{"formula": "P on Si's site with added H near the interface of Si4O5N2 on Si(001)", "case": "1.0 Å into the Si from interface 1", "xc": "HSE06", "remark": "one site in one model; this method missed its lab check", "P-31 Fermi contact hyperfine constant A_iso of the most spin-polarized atom, charge state +1 [MHz]": 387.9}
{"formula": "product complex of the gas-phase protolysis RhCp(CO)2 + CH3SH → Rh(CH3S)(CO)2 + CpH", "case": "S = 0", "xc": "ωB97X-D3(BJ)", "length of the Rh–C bond that is cleaved in the reaction [Å]": 2.34, "MBO(Rh–C) for the bond broken during the reaction": 0.72, "length of the H–S bond that is cleaved in the reaction [Å]": 4.94, "MBO(H–S) for the bond broken during the reaction": 0.00, "r(Rh–S) for the bond made in the reaction [Å]": 2.31, "MBO of the Rh–S bond that forms in the reaction": 0.82}